{"compound": "isolated system of one neutral scandium atom and one neutral molybdenum atom", "system": "lowest electronic state found, positive if the Mo end is positive", "method": "scalar-relativistic r2SCAN", "dipole moment with the atoms 1.2 Å apart [D]": 0.40, "dipole moment with the atoms 1.3 Å apart [D]": -0.23, "dipole moment with the atoms 1.4 Å apart [D]": -0.83, "dipole moment with the atoms 1.5 Å apart [D]": -1.35, "dipole moment with the atoms 1.6 Å apart [D]": -1.78, "dipole moment with the atoms 1.8 Å apart [D]": -2.42}
{"compound": "heavily tin-doped β-Ga₂O₃ (C2/m) with dopants occupying 8.33% of the gallium sites (3.2×10²¹ atoms/cm³)", "system": "periodic array of neutral dopants, site beside 6 O, at the undoped r2SCAN lattice, site symmetry m, no spin-orbit coupling", "method": "HSE06 on r2SCAN geometries", "remark": "not checked against measurements; the Fermi level is uncertain", "penetration of the Fermi level into the conduction band [eV]": 1.962}
{"compound": "(011)-oriented zirconium disilicide surface", "space_group": "Cmcm", "system": "outer planes as cut: Si/Si/Zr/Si2 at depths of 0.0/0.4/0.6/1.1 Å, axes: 3.7 × 14.8 × 3.7 Å", "method": "optB88-vdW//rev-vdW-DF2", "remark": "not checked against measurements; the surface reconstructs far from this termination", "surface energy γ (at mid-range chemical potentials) [J/m^2]": 1.69}
{"compound": "bulk HfF₄ crystal", "space_group": "C2/c", "system": "etch reaction HfF4(s) + 2 H2(g) → HfH2F2(g) + 2 HF(g)", "method": "r2SCAN+rVV10", "net reaction energy per atom removed [eV]": 7.23}
{"compound": "amorphous SiO2 with 4.1 OH per nm²", "system": "band of the antisymmetric C-H stretch of CH2 bonded to C and Si (mixed with the antisymmetric C-H stretch of CH2 bonded to two C; one mode per cell) at the reacting site after the step O-H* + Si(nPr)Cl3 → O-Si(nPr)Cl2* + HCl, 1.5 nm² cell", "method": "r2SCAN+rVV10", "remark": "such values missed their lab check in r2SCAN+rVV10; one small patch, and a learned potential made the glass; the product may have lower forms", "harmonic frequency [cm-1]": 3058, "anharmonic wavenumber ν̃_anh (Morse approximation) [cm-1]": 2929, "harmonic frequency with H replaced by D [cm-1]": 2263}
{"compound": "nickel monosilicide", "space_group": "Pnma", "system": "chlorine trapped by the silicon vacancy", "method": "r2SCAN+rVV10 on rescaled r2SCAN geometries", "remark": "not checked against measurements; the small cell strains the interstitial, raising its energy", "common logarithm of the vacancy content per matrix atom that puts half of the Cl in Cl–vacancy complexes at 100 °C": -55.0, "common logarithm of the vacancy content per matrix atom that puts half of the Cl in Cl–vacancy complexes at 400 °C": -30.5, "common logarithm of the vacancy content per matrix atom that puts half of the Cl in Cl–vacancy complexes at 800 °C": -19.2}
{"compound": "Al₀.₇₅Sc₀.₂₅N (wurtzite), Zr content 6.25% of cation sites, compensating cation vacancies 2.08% of cation sites", "system": "(0001) film at 0% biaxial strain, one quasi-random Al32Sc12Zr3N48 cell", "method": "r2SCAN+rVV10", "remark": "not checked against measurements", "static k value perpendicular to the c-axis at fixed strain": 9.64, "c-axis static dielectric constant, strain-clamped": 15.10}
{"compound": "the reaction SiHCH2CHCH2* → CH2CHCH2* + SiH* on Ni-terminated δ-Ni2Si(100) (axes b < a < c)", "method": "rev-vdW-DF2", "length of the breaking C-Si bond in the transition state [Å]": 2.12, "ν_imag of the transition state (magnitude, slab frozen) [cm-1]": 73, "net charge on the adsorbate at the saddle point (Bader partitioning) [e]": 0.19, "ZPVE correction to the forward barrier height [eV]": -0.02}
{"compound": "a-InGaZnO₄ (cooling rate 3 K/ps)", "system": "O atom (bonded to 3 In; 3.30 Å from the defect) at interstitial H (charge +1; as a hydroxyl; nearest metals Ga at 2.5 Å, Ga at 2.5 Å, In at 2.7 Å, In at 2.7 Å and In at 3.0 Å)", "method": "LAK on r2SCAN geometries", "remark": "such values missed their lab check; a learned potential made the glass", "¹⁷O QCC (C_Q) [MHz]": 4.38}
{"compound": "chlorine-passivated Si₀.₅Ge₀.₅(100)-(2×1) surface with a single Cl on every dimer atom", "system": "reaction B2H6 → B2H5* + H*, 1.22 nm² cell, gas at 10 Pa", "method": "transition-state theory on HSE06-D3(BJ)//r2SCAN+rVV10", "remark": "r2SCAN+rVV10 missed its lab check on sticking probabilities; a lower path may exist; one random arrangement of the alloy; the product can fall back, so it assumes a further step that takes 1 s; with estimated vibrations", "log10 of the site-normalised net rate (s⁻¹) at 150 °C, parallel reactions not considered": -19.4, "log10 of the site-normalised net rate (s⁻¹) at 250 °C, parallel reactions not considered": -17.2, "log10 of the site-normalised net rate (s⁻¹) at 350 °C, parallel reactions not considered": -16.4, "log10 of the site-normalised net rate (s⁻¹) at 450 °C, parallel reactions not considered": -15.8}
{"compound": "SiBr2 adsorbed on Si-terminated tetragonal MoSi2(112)", "method": "detailed balance with unit sticking on RPBE//rev-vdW-DF2", "remark": "the same calculation in rev-vdW-DF2 missed its lab check on binding energies", "common logarithm of the desorption rate coefficient k_des in s⁻¹ at 200 °C": 3.1, "common logarithm of the desorption rate coefficient k_des in s⁻¹ at 300 °C": 5.5, "common logarithm of the desorption rate coefficient k_des in s⁻¹ at 400 °C": 7.2}
{"compound": "isolated Cs atom on substrate-free 1H-MoS₂ single layer with two side-by-side through-thickness S divacancies", "system": "at the transition state for passing through", "method": "r2SCAN+rVV10", "structural deformation energy of the sheet [eV]": 2.95}
{"compound": "isolated system of one neutral arsenic atom and one neutral lead atom", "system": "lowest electronic state found, head-on collision, by centre-of-mass energy", "method": "scalar-relativistic ωB97M-V", "remark": "not checked against measurements; lacks spin-orbit coupling, which matters here", "r_min(E = 1 eV) [Å]": 1.940, "r_min(E = 3 eV) [Å]": 1.851, "r_min(E = 10 eV) [Å]": 1.674, "r_min(E = 30 eV) [Å]": 1.452, "r_min(E = 100 eV) [Å]": 1.182}
{"compound": "bare (0001) face of ruthenium", "system": "reaction RuO4 → RuO3* + O* at a full inhibitor layer of hexanethiol (bound by HexSH → C6H13S* + ½ H2; 5.7 per nm²), 1.57 nm² cell", "method": "rev-vdW-DF2//r2SCAN+rVV10", "remark": "not checked against measurements; other bonds change too; the inhibitors move aside, over an unknown barrier", "reaction energy from the separated reactants to the adsorbed products [eV]": -2.88}
{"compound": "α-aluminium oxide", "system": "Ru diffusing interstitially, path: the lowest for long-range travel within one plane, charge +1", "method": "HSE06", "remark": "not checked against measurements", "activation energy for migration [eV]": 2.84}
{"compound": "surface reaction cyclo[CH₂CH₂CH₂CHCH](ads) → cyclo[CH₂CH₂CHCHCH](ads) + H(ads) on Cu(111)", "method": "r2SCAN+rVV10//rev-vdW-DF2", "remark": "not checked against measurements", "reaction energy with each species adsorbed separately [eV]": 0.49}
{"compound": "FCC Cu (111) / C11b Re₂Al (103) heterostructure", "system": "listed from the bottom up, matched at 18:5 surface cells, strained by up to 1.5%, each crystal's close-packed rows turned from the last one's by 3°", "method": "PBEsol with spin–orbit coupling + Landauer transport", "remark": "the same calculation in r2SCAN missed its lab check on sharp joins of pure metals; an idealized interface", "RA product [fΩ m²]": 1.37, "mean electron reflection probability for incidence from the lower Cu [%]": 65.9, "averaged electron reflection probability from the overlying Re₂Al side [%]": 38.0, "conductance per area from the Landauer formula [×10¹⁵ S/m²]": 0.3794}
{"compound": "cluster of 5 Ag atoms on a MoS₂ monolayer", "system": "lowest form found, unreacted with the surface", "method": "rev-vdW-DF2", "remark": "the same calculation in r2SCAN+rVV10 missed its lab check", "−E_form per atom of the adsorbed cluster, relative to isolated adatoms (positive = stable) [eV]": 0.89, "energy to remove one atom from the cluster as an isolated adatom [eV]": 1.17, "energy per atom relative to the bulk metal [eV]": 1.17, "cohesive energy per atom of the adsorbed cluster, including its bonding to the surface, vs. free atoms (positive = bound) [eV]": 1.60, "fragmentation energy into adsorbed clusters of 3 and 2 atoms [eV]": 1.34}
{"compound": "reaction CH₂NC* + O* → CHNC* + OH* on the Co(0001) surface", "method": "r2SCAN+rVV10//rev-vdW-DF2", "remark": "the same calculation in rev-vdW-DF2 missed its lab check", "activation energy Ea (reference: reactants adsorbed separately) [eV]": 1.01}
{"compound": "missing O atom near the interface of amorphous HfO₂ with amorphous In₂O₃", "system": "0.6 Å into the amorphous In2O3 from interface 1, total charge +2, reaction: H in the O vacancy + H on a nearby anion → the vacancy + H2", "method": "HISS + transition-state theory with a kT/h prefactor", "remark": "one path at one site in one model; not checked against measurements", "log10(k_rev/s⁻¹) with zero-point energy correction at 125 °C": 9.2, "log10(k_rev/s⁻¹) with zero-point energy correction at 400 °C": 11.0}
{"compound": "monoclinic ZrO₂, space group P21/c, with Sc on 6.25% and V on 6.25% of cation sites", "system": "stress-free, one quasi-random Zr28Sc2V2O64 cell", "method": "GGA-PBEsol", "remark": "not checked against measurements", "pseudocubic lattice parameter, shortest axis [Å]": 5.098, "second-longest pseudocubic lattice parameter [Å]": 5.174, "largest of the three pseudocubic cell lengths [Å]": 5.312}
{"compound": "gas-phase ligand-exchange reaction Al(CH₃)₂Cl + SiH₂Cl₂ → Al(CH₃)Cl₂ + SiH₂ClCH₃", "method": "CCSD(T)//ωB97X-D3(BJ)", "remark": "not checked against measurements", "ΔH‡ (298 K, singlet path, vs. separated reactants) [kJ/mol]": 80.5}
{"compound": "HNMe2 adsorbed on bare β-Si3N4(0001)", "system": "coverage 0.67 per nm², intact", "method": "r2SCAN+rVV10", "remark": "the surface is metastable, as it has a lower form", "q_ads (Bader, net) [e]": -0.01, "vacuum-level change caused by the adsorbate [eV]": -0.83}
{"compound": "silicon", "system": "As–F defect pair (As(Si)–Fᵢ), charge +1, spin 1/2, about Cs symmetry, nucleus: Si with 1 F at 1.84 Å, 2 Si at 2.32 Å and 1 As at 2.40 Å, with the most spin", "method": "HSE06", "remark": "this charge is never the stable one; probably depends on the cell's size; the isotropic part lacks core polarization", "isotropic HFCC of ²⁹Si [MHz]": -163, "axial component b of the ²⁹Si hyperfine tensor (A∥ = a + 2b) [MHz]": -25.1}